1. the second transition state in the aqueous oxidation of the In-Sb bond of InCl2(H2O)-SbH2 (a cluster model of InSb) by H2O2, 3 further explicit waters, etchant at 1 mol/L, multistep oxidation; at this point: Sb-O forms, In-Sb breaks and O-O breaks: B3LYP-D4/C-PCM In-Sb distance (bond to the leaving group) 2.906 Å, magnitude of the imaginary frequency 485 cm-1